First-principles data

At the r²SCAN+rVV10 level, Y2Se [P-3m1] shows a shear modulus of 38.5 GPa, a Young's modulus of 95.9 GPa, a Poisson ratio of 0.24, a density of 5.13 g/cm³, a hydrostatic bulk modulus of 62.2 GPa and a universal anisotropy index of 0.98. At the r²SCAN level, Pd7MgSb2 [I4/mmm, no. 139] shows a shear modulus of 41.8 GPa, a Young's modulus of 114 GPa, a Poisson ratio of 0.36, a density of 9.56 g/cm³, a hydrostatic bulk modulus of 136 GPa and a universal anisotropy index of 1.0. According to r²SCAN, RhBaF5 [P2_12_12_1, no. 19] has a shear modulus of 23.8 GPa, a Young's modulus of 62.6 GPa, a Poisson ratio of 0.31, a density of 5.61 g/cm³, a hydrostatic bulk modulus of 54.5 GPa and a universal anisotropy index of 0.44. According to r²SCAN, GaNi8Ge2 [Immm, no. 71] has a shear modulus of 73.2 GPa, a Young's modulus of 195 GPa, a Poisson ratio of 0.33, a density of 8.93 g/cm³, a hydrostatic bulk modulus of 189 GPa and a universal anisotropy index of 0.96.